r2SCAN gives interstitial H in SrPtGa (Pnma) a change of the cell's net moment with one H atom added of 0.00 μB. HSE06 gives Ca₂Ga₂O₂Se₃ (Pbcn) a volume of 25 Å³/atom. r2SCAN gives Sc₂Ir₁₂Si₇ (P-6) a net moment of 0.0 μB/atom. the study of adsorption in HSE06+D4 (starting from r²SCAN's structures) predicts that the (001) La₃Pt₂Si₃ surface (Cmcm) has an adsorption energy of CO by HSE06+D4 of -2.551 eV. r²SCAN+rVV10 predicts that RhCd₂ (P4/mmm) has a calculated band gap of 0.0 eV. r2SCAN gives the (20-1) Ba₃Mo₂O₈ surface (C2/c) a surface energy of 0.5 J/m2. r2SCAN predicts that NaSr₃NbO₆ (R-3c) has a density of 4.93 g/cm³, an energy above competing phases of -36 meV/atom and a cohesive energy of 5.70 eV/atom. r²SCAN+rVV10 gives RbTi₃Te₅ (P6/mmm) a density of 5.50 g/cm³, an energy above competing phases of 55 meV/atom, a cohesive energy of 4.04 eV/atom and a states at Fermi level of 0.30 per eV per atom.